First-principles data

| Crystal | Space group | System | Theory | Remark | Result |
|---|---|---|---|---|---|
| hydroxylated monoclinic ZrO2(-111), with 4.5 bridging OH per nm² | - | reaction Ru(tmm)(CO)3 → Ru(tmm)(CO)2* + CO (Ru(tmm)(CO)3 = tricarbonyl(trimethylenemethane)ruthenium) at a full inhibitor layer of (dimethylamino)trimethylsilane (bound by SiMe3(NMe2) + H* → SiC3H9* + C2H7N; 3.0 per nm²), less one molecule per cell,, 1.33 nm² cell | rev-vdW-DF2//r²SCAN+rVV10 | not checked against measurements; an unconfirmed saddle | ETS − E(separated reactants) 1.30 eV; activation barrier from the adsorbed state 1.97 eV; ETS(inhibited) − ETS(uninhibited), each at its best site 0.37 eV |
| amorphous TiO2 with 4.1 OH per nm² | - | reaction [C4H9S]* + MoCl5 → Cl* + [C4H9S]MoCl4 at a full inhibitor layer of butanethiol (bound by BuSH + OH* → C4H9S* + H2O; 2.7 per nm²), less one molecule per cell,, 1.46 nm² cell, gas at 10 Pa | transition-state theory on r²SCAN+rVV10 | not checked against measurements; from a constrained structure, not a true saddle; in the adsorbed product the ligand only bridges to the surface; one patch of a glass that a learned potential made; the products lie above the transition state; the separated products may be too high; with estimated vibrations | log10(net TOF / s⁻¹) at 250 °C, without competing reactions 4.1; log10(net TOF / s⁻¹) at 400 °C, without competing reactions 4.1; log10(net TOF / s⁻¹) at 550 °C, without competing reactions 4.0 |
| amorphous indium gallium zinc oxide with an atomic ratio of In:Ga:Zn = 3:1:2 | - | O atom (bonded to 1 In and 3 Zn; 3.10 Å from the defect) at an O vacancy (charge +2; the missing O was bonded to 1 In, 1 Ga and 2 Zn; nearest metals Ga at 1.9 Å, In at 2.4 Å, Zn at 2.4 Å, Zn at 2.9 Å and Zn at 3.0 Å) | LAK on r²SCAN geometries | such values missed their lab check; a learned potential made the glass; includes a lasting rearrangement of the glass | nuclear quadrupole coupling constant C_Q of ¹⁷O -3.34 MHz |
| polar o-ZrO₂ with 3.12% of the cations replaced by Ba and 1.56% of the O sites left vacant as compensation | - | (111) film, +3% biaxial strain, Zr₃₁BaO₆₃ SQS cell, homogeneous polarization switching with polar and spacer layers interchanged | GGA-PBEsol | the same calculation in r2SCAN+rVV10 missed its lab check; real films switch at far lower fields | forward intrinsic coercive field (maximum-slope estimate from the switching path) 4.9 MV/cm; theoretical intrinsic coercivity from the steepest slope of the polarization-reversal path, backward 4.1 MV/cm |
| amorphous Ta2O5 | - | reaction Ta-O + HF → Ta-F + H-O of one molecule with one Ta-O bond, at one 2.01 Å bond picked for a low transition state, with the attacked Ta bonded to 5 O, and the leaving O to 3 Ta at angles of 100° and 141° to the bond | r²SCAN+rVV10 | this method missed its lab check on reaction energies; a learned potential made the glass; the search is unsure in glasses with a metal; the attacked bond doesn't fully break | reaction free energy (25 °C, 1 bar of each gas) -0.15 eV; reaction free energy (400 °C, 1 bar of each gas) 0.42 eV; reaction free energy (900 °C, 1 bar of each gas) 1.16 eV |
| Ruddlesden-Popper Ca2TiO4 | - | (001) film at -2% biaxial strain, space group Pbca | LDA | not checked against measurements | strain energy relative to the unstrained cell 27.8 meV per formula unit; average biaxial stress (+ tensile, − compressive) -2.4 GPa |
| low-density amorphous InGaZnO₄ (5.24 g/cm³) | - | O atom (bonded to 2 In, 1 Ga and 1 Zn; 3.05 Å from the defect) at an O vacancy holding one H (charge -1; as H on metal; the missing O was bonded to 2 Ga and 1 Zn; nearest metals Ga at 1.4 Å, Ga at 1.4 Å, Zn at 1.9 Å, Ga at 3.8 Å and In at 3.8 Å) | r²SCAN | not checked against measurements; a learned potential made the glass; metals trap two of the electrons, and in HSE06 such forms are almost never as stable as charge +1; without the cell's charged background, about 0.2 eV higher per unit of positive charge; with the core hole its sign may differ | initial-state O 1s binding energy relative to the average for oxygen in the defect-free film -0.38 eV; ΔEB(O 1s, initial state) with respect to the same site in the defect-free cell -0.17 eV |
| gas-phase dissociative ionization e⁻ + GeCl2(PMe3) → GeCl(PMe3)⁺ + Cl + 2 e⁻ | - | - | B2GP-PLYP-D3(BJ)//ωB97X-D3(BJ) | not checked against measurements | thermochemical onset at 0 K 9.98 eV |
| β-trisilicon tetranitride | - | interstitial Si, in the q = -2 charge state | r²SCAN | - | mean Bader charge on 4 N atoms at 2.9 Å from the defect centre -2.31 e; N Bader charge (one atom, 3.0 Å from the defect center) -2.32 e; mean Bader charge on 2 Si atoms at 3.3 Å from the defect centre 3.08 e; mean Bader charge on 2 N atoms at 3.3 Å from the defect centre -2.32 e; mean Bader charge on 2 Si atoms at 3.9 Å from the defect centre 3.08 e; N Bader charge (one atom, 4.2 Å from the defect center) -2.30 e |
| amorphous indium gallium zinc oxide with an atomic ratio of In:Ga:Zn = 2:1:3 | - | O atom (bonded to 2 In and 2 Zn at 1.88 to 2.39 Å), quenched, defect-free, sample ID 1 | r²SCAN | such values missed their lab check; a learned potential made the glass | nuclear quadrupole coupling constant C_Q of ¹⁷O 3.44 MHz; electric field gradient asymmetry parameter 0.28 |
| atomic I adsorbate on the Al₃Ta(110) surface with Al termination | - | - | detailed balance with unit sticking on rev-vdW-DF2 | this method missed its lab check on binding energies | log10 k_des(200 °C) in s⁻¹ -16.6; log10 k_des(300 °C) in s⁻¹ -11.3; log10 k_des(400 °C) in s⁻¹ -7.6 |
| Pca2₁ ZrO₂ with La on 3.12% and Nb on 3.12% of the cation sites | - | 0 GPa, one Zr₃₀LaNbO₆₄ quasirandom supercell, lowest of the unconstrained ferroelectric switching paths found, 32 formula units | GGA-PBEsol | not checked against measurements | switching barrier Eb 29.5 meV per formula unit |
| β-gallium sesquioxide | C2/m, No. 12 | N substitutional on O paired with a vacancy on the O sublattice, charge +2, spin 1/2, on the O site with 4 Ga at a mean 2.01 Å and the O site with 3 Ga at a mean 1.87 Å, about C1 symmetry, nucleus: O with 3 Ga at 1.84 to 1.96 Å, 2.96 Å from the atom with the most spin | PBEsol on HSE06 geometries | - | Fermi contact hyperfine coupling a_iso of ¹⁷O -2.78 MHz; axial component of the ¹⁷O hyperfine tensor, (A∥ − A_iso)/2 -6.18 MHz; CQ(¹⁷O) 5.86 MHz; atomic spin population (Voronoi partitioning) 0.037 electrons |
| gas-phase dissociation AlBr3(SMe2)⁺ → AlBr3⁺ + Me2S | - | - | ωB97M-V//ωB97X-D3(BJ) | not checked against measurements | D(0 K) 2.29 eV |
| gaseous Htfac | - | name: trifluoroacetylacetone (enol) | ωB97X-D3(BJ) | - | minimum bond length d_min(C–H) 1.089 Å; largest bond distance r(C–H) 1.102 Å |
| single chromium atom on free-standing graphene with a four-atom vacancy centred on one C with its three neighbours, its 6 edge atoms each bonded to one H | - | - | HSE06+rVV10 on r²SCAN+rVV10 geometries | the same calculation in r2SCAN+rVV10 missed its lab check; a lower path may be missing; may not be converged | ETS (through-sheet penetration, free atom = 0) -0.90 eV; energy difference between the penetration transition state and an adatom on the pristine sheet, positive if the transition state is higher -0.65 eV |
| gaseous W(CO)5(NH3) | - | name: amminepentacarbonyltungsten | r²SCAN-D4//ωB97X-D3(BJ) | not checked against measurements | ionization energy without geometry relaxation 7.79 eV; adiabatic ionisation energy 7.74 eV; electron affinity (vertical) 0.87 eV; electron affinity E(optimized neutral) − E(optimized anion) 1.09 eV; anion VDE 1.10 eV |
| interstitial O near the interface of amorphous HfO2 on amorphous SiO2 | - | 0.7 Å into the amorphous SiO2 from interface 2, bonded to 1 Hf + 1 Si at charge 0, bonded to 2 Hf + 1 Si at charge -2 | TASK | one site in one model; the defect moves or rebonds away from this site; its depth differs with its charge; the same calculation in HSE06 missed its lab check | defect level (0/-2) above EV of a-HfO₂ 1.11 eV |
| amorphous indium gallium zinc oxide with an atomic ratio of In:Ga:Zn = 1:1:2 | - | O atom (bonded to 2 In and 2 Ga; 3.94 Å from the defect) at interstitial H (charge -1; as H on metal; nearest metals Ga at 1.6 Å, Ga at 2.4 Å, In at 2.4 Å, Zn at 2.5 Å and Zn at 3.2 Å) | r²SCAN | such values missed their lab check; a learned potential made the glass; usually not the lowest form at this charge | nuclear quadrupole coupling constant C_Q of ¹⁷O 1.51 MHz; electric field gradient asymmetry parameter 0.51 |
| aqueous-phase acidic hydrolysis of the silicon–nitrogen bond by H₃O⁺ in silicon nitride modeled as the Si(NH₂)F₂-N(SiH₃)₂ cluster | - | plus 3 explicit H2O, etchant conc. 1 M, proceeding associatively | PBE0-D3(BJ)/SMD//B3LYP-D4 | this method missed its lab check; the change with temperature is unreliable; ωB97M-V's Si-N barriers are far below those from measured etch rates | log10 of the Eyring rate constant per bond (s⁻¹) at 80 °C and 1 M etchant 5.7; log10 of the Eyring rate constant per bond (s⁻¹) at 160 °C and 1 M etchant 5.3 |
| acid–base equilibrium [Hf(OH)(H₂O)₇]³⁺ ⇌ H⁺ + [Hf(OH)₂(H₂O)₆]²⁺ in aqueous medium | - | - | LC-ωPBE-D3(BJ)/SMD//B3LYP-D4 with no outer waters and a literature proton hydration energy | the same calculation in ωB97M-V/SMD missed its lab check; the method's mean absolute error on like measurements is 4.1 log units | ionisation constant pKa at 25 °C 0.3 |
| a single Ni adatom at an A step (with a square microfacet) of Ru(0001) | - | - | r²SCAN+rVV10 | this method missed its lab check on metal adatoms; the slab's magnetism may be an artefact | atomic adsorption energy at the ascending step edge, relative to the free atom (negative if bound) -4.949 eV |
| gas-phase reaction [InMe2Cl]2 → 2 InMe2Cl | - | - | a collision-limit estimate on PBE0-D3(BJ) | not checked against measurements | log10 of an upper bound on the high-pressure rate constant in s⁻¹ at 200 °C 3.7; log10 of an upper bound on the high-pressure rate constant in s⁻¹ at 300 °C 6.3; log10 of an upper bound on the high-pressure rate constant in s⁻¹ at 400 °C 8.0 |
| Ag (metallic silver) | Fm3̄m, No. 225 | isolated [110] wire in vacuum, 0.48 nm in diameter,, 3 atoms per unit cell | PBEsol on rescaled r²SCAN geometries | not checked against measurements | formation energy per atom relative to the parent bulk crystal at 0 K 1.152 eV per atom; energy relative to bulk, normalised to the nominal surface area (T = 0 K) 1.31 J m-2 |